Computed values

α-quartz SiO2 (space group P3221), S on O's site next to interstitial Na, charge 0, spin 1/2, about C1 symmetry, nucleus: Na with 5 O at 2.17 to 2.59 Å and 1 S at 2.69 Å, part of the defect, 2.85 Å from the atom with the most spin by PBEsol on HSE06 geometries (remark: the isotropic part lacks core polarization) -> isotropic ²³Na hyperfine coupling a 7.62 MHz, axial ²³Na hyperfine coupling b (A∥ = a + 2b) 0.37 MHz